First-principles data

| Crystal | Symmetry | Theory | Result |
|---|---|---|---|
| LaGdH₂Cl₄ | P6̄m2, No. 187 | r2SCAN+rVV10 | ab-plane hole mass 4.3 m0 |
| Sc₃Zr₃RhTe₂ | P6̄2m, No. 189 | r²SCAN | absorptive part of the interband relative permittivity at 3 eV 12; absorptive part of the interband relative permittivity at 5 eV 8.1 |
| CuMg₂F₆ | Cmce, No. 64 | r2SCAN+U | ΔE_f -3.11 eV atom⁻¹ |
| SrGeSe₃ | C2/m, No. 12 | r2SCAN+rVV10 | single-crystal elastic constant C11 47.8 GPa; single-crystal elastic constant C12 23.9 GPa; single-crystal elastic constant C13 28.1 GPa; single-crystal elastic constant C22 75.0 GPa; single-crystal elastic constant C23 27.9 GPa; single-crystal elastic constant C33 47.0 GPa |